## CsCl-type RuAl, +1.5% shear, axes [001] and [110]
optB88-vdW results
remark: without LO-TO splitting
highest Γ-point phonon frequency: 305 cm⁻¹

## NaMgCuSe₂ (P2/c, #13)
MS-B86bl results
average volume per atom: 24.8 Å3/atom

## Mg₂BN₂Cl (C2/c, #15)
MACE-MPA-0 (machine-learned potential) results
remark: without LO-TO splitting
highest Γ-point phonon frequency: 1689 cm⁻¹

## ZnTeO₄ (P2/c, #13), 8 GPa
HSE06 hybrid DFT results
longest Zn–neighbour distance in the first coordination sphere: 2.114 angstrom
relative volume variation: -5.054 %

## Rb₂V₂BrCl₅ (Amm2, #38)
DFT-LDA results
remark: not the ground state; doubtful
highest spin magnetic moment among all atomic sites: 2.021 Bohr magnetons

## MgPt₆Pd (Fm3̄m, #225)
PET-OMAD-S (machine-learned potential) results
bulk elastic modulus: 235 GPa

## ZnZr₃ (P6₃/mmc, #194)
r2SCAN meta-GGA results
density: 6.842 g/cm^3
average nearest-neighbour interatomic distance: 2.986 angstrom
a: 6.141 angstrom
c-axis length: 5.039 angstrom
average nearest-neighbor distance at the 12-coordinate Zn site: 3.059 angstrom

## Bi2Te3-type In₂Te₃ (R3̄m, #166), +2.4% axial strain in the [0001] direction
HSE06+D3(BJ) results
remark: without LO-TO splitting
highest Γ-point phonon frequency: 162 cm⁻¹

## hexagonal InGaO₃ (P6₃/mmc, #194)
CAM-B3LYP results
computed band gap Eg: 6.35 eV
observed: InGaO3 (β-Ga2O3 type, C2/m): band gap 3.3 eV (approximate)

## Mo4WRu3 (I4/mmm)
DFT (PBEsol) results
remark: without LO-TO splitting
highest Γ-point phonon frequency: 211 cm⁻¹

## PtCuGa₂ (I4̄m2, #119)
SCAN+rVV10 results
density of electronic states g(E) within roughly 0.2 eV on either side of the Fermi level: 0.181 states/eV per atom
mean Fermi velocity ⟨vF⟩: 9.764 10⁵ m/s

## CdSc₂SeTe₃ (P1, #1)
vdW-DF2 results
remark: without LO-TO splitting
highest Γ-point phonon frequency: 254 cm⁻¹

## CrPb₃SeTe₃ (R3m, #160)
r2SCAN+rVV10 results
density of electronic states g(E) within roughly 0.2 eV on either side of the Fermi level: 0.423 states/eV per atom
spin polarisation near the Fermi level: 99.93 %
highest spin magnetic moment among all atomic sites: 3.967 Bohr magnetons

## In₂PtAg (P4/mmm, #123)
optB88-vdW results
density of electronic states g(E) within roughly 0.2 eV on either side of the Fermi level: 0.321 states/eV per atom

## Ge₃Si₂C (I4̄m2, #119)
HSE06 hybrid DFT results
remark: doubtful
computed minimum direct band gap: 0.208 eV

## Ge₂SeTe (R3m, #160)
TASK results
reciprocal of the direction-averaged inverse hole effective mass: 0.448 mₑ

## NaOsF₆ (R3̄, #148)
SevenNet-0 (machine-learned potential) results
remark: without LO-TO splitting
highest Γ-point phonon frequency: 628 cm⁻¹

## Ba₂NiPdO₆ (P3̄m1, #164)
DFT (PBEsol) results
remark: doubtful
reciprocal of the direction-averaged inverse hole effective mass: 2.067 mₑ

## RbBrCl2 (P63/mmc)
DFT (PBEsol) results
average volume per atom: 43.9 Å3/atom

## LiCaIrH₆ (F4̄3m, #216)
MACE-MPA-0 (machine-learned potential) results
longitudinal wave velocity of the polycrystalline aggregate: 4.203 km/s
speed of sound (shear waves, polycrystal): 2.417 km/s
Debye temperature from elastic constants: 374.8 K

## AgCu₂I₄ (P4̄2m, #111), under biaxial strain of +1.2% in the (001) plane
PBEsol+D3(BJ) results
remark: doubtful: the average over energy may be far from the value at the Fermi level itself, and can even change the other way
density of electronic states g(E) within roughly 0.2 eV on either side of the Fermi level: 0.837 states/eV per atom

## PdAuIn2 (P-3m1), +3% biaxial strain in the (0001) plane
PET-OMat-S (machine-learned potential) results
average volume per atom: 23.1 Å3/atom

## HfMoZn₄ (F4̄3m, #216)
SevenNet-0 (machine-learned potential) results
longitudinal wave velocity of the polycrystalline aggregate: 4.422 km/s
speed of sound (shear waves, polycrystal): 2.024 km/s
Debye temperature from elastic constants: 274.8 K

## K2Cu2SSe (Amm2)
MACE-MPA-0+D3(BJ) (machine-learned potential) results
lowest Γ-point phonon frequency excluding acoustic modes (imaginary reported as negative): 25.03 cm⁻¹